First-principles data

α-PdSn$_{2}$ by r²SCAN => shortest Pd–Sn bond length 2.83 Å
monoclinic Ga(HF$_{2}$)F$_{2}$ (space group No. 15) by r2SCAN+rVV10 => shortest H–F bond length 1.14 Å, shortest Ga–F bond length 1.87 Å
rhombohedral Na$_{3}$MnV$_{3}$S$_{8}$ (space group No. 166) by r²SCAN => shortest Mn–S bond length 2.39 Å, shortest V–S bond length 2.44 Å, shortest Na–S bond length 2.83 Å
Sr7Sb3O2 (space group I4/mmm) by r2SCAN+rVV10 => shortest Sr–O bond length 2.50 Å, shortest Sr–Sb bond length 3.32 Å
tetragonal Pt$_{3}$AuZn$_{2}$ (space group No. 123) by r²SCAN => shortest Pt–Zn bond length 2.62 Å, shortest Au–Au bond length 2.86 Å
orthorhombic SrInBi$_{4}$ (space group No. 63) by r2SCAN+rVV10 => shortest Bi–Bi bond length 3.05 Å, shortest In–Bi bond length 3.40 Å, shortest Sr–In bond length 3.42 Å
TaWIr2 (space group Pmmm) by r²SCAN => shortest Ir–Ir bond length 2.74 Å, shortest W–Ir bond length 2.76 Å, shortest Ta–Ir bond length 2.80 Å
hexagonal CaPd$_{6}$Sn$_{4}$ (space group No. 187) by r²SCAN => shortest Pd–Sn bond length 2.62 Å, shortest Ca–Sn bond length 3.27 Å
orthorhombic Ca$_{2}$Ir$_{3}$Ge$_{5}$ (space group No. 72) by r²SCAN => shortest Ir–Ge bond length 2.39 Å, shortest Ca–Ge bond length 3.02 Å
monoclinic C$_{9}$H$_{15}$N$_{9}$OZn (space group No. 9) by r2SCAN+rVV10 => shortest C–H bond length 1.09 Å, shortest C–O bond length 1.24 Å, shortest N–N bond length 1.29 Å, shortest C–N bond length 1.33 Å, shortest Zn–N bond length 1.97 Å
CoNiPd4 (space group C2/m) by r²SCAN => shortest Ni–Pd bond length 2.58 Å, shortest Co–Pd bond length 2.59 Å
tetragonal La$_{2}$VAgN (space group No. 123) by r²SCAN => shortest V–N bond length 1.94 Å, shortest La–N bond length 2.67 Å, shortest La–Ag bond length 3.30 Å
Nb2PdTe4 (space group C2/m) by r²SCAN => shortest Nb–Te bond length 2.75 Å, shortest Pd–Te bond length 2.75 Å
monoclinic Ca$_{2}$MgSi$_{2}$O$_{7}$ (space group No. 14) by r²SCAN => shortest Si–O bond length 1.61 Å, shortest Mg–O bond length 1.90 Å, shortest Ca–O bond length 2.28 Å
monoclinic Ba$_{2}$ThTiS$_{6}$ (space group No. 12) by r2SCAN+rVV10 => shortest Ti–S bond length 2.43 Å, shortest Th–S bond length 2.72 Å, shortest Ba–S bond length 3.15 Å
Ag3Bi2SnTe6 (space group C2/m) by r2SCAN+rVV10 => shortest Ag–Te bond length 2.97 Å, shortest Sn–Te bond length 3.10 Å, shortest Bi–Te bond length 3.12 Å